Computed values

| compound | case | theory | remark | result |
|---|---|---|---|---|
| otherwise clean Si(001)-2×1 | reaction AsH* → As* + H* (decomposition of an adsorbed fragment; the group's H moves to a surface Si atom that is three or more bonds from its site) bridging neighbouring atoms of two dimers in one row (Si and Si), 2.36 nm² cell | r²SCAN+rVV10 | the path was followed in a higher electronic state; the reference surface relaxed to a lower form | new H-Si bond length in the product 1.49 Å |
| clean Si(001)-(2×1) apart from the reaction site | reaction SiH2* → SiH* + H* (decomposition of an adsorbed fragment; the group's H moves to a surface Si atom that is two bonds from its site) bridging the two atoms of one dimer (Si and Ge), periodic surface cell, 2.36 nm² | r²SCAN+rVV10 | the path was followed in a higher electronic state | new H-Si bond length in the product 1.49 Å |
| methylated a-SiO2 (SiOCH model) with 2.8 Si-CH3 and 1.4 OH per nm² | reaction C5H9O2* + H2 → tBuCOOH + H* at a full inhibitor layer of pivalic acid (bound by tBuCOOH + OH* → C5H9O2* + H2O; 0.7 per nm²), simulation cell cross-section 1.45 nm² | r²SCAN+rVV10 | one patch of a glass that a learned potential made; the slab may have a lower form | newly formed H-Si bond length in the product 1.47 Å |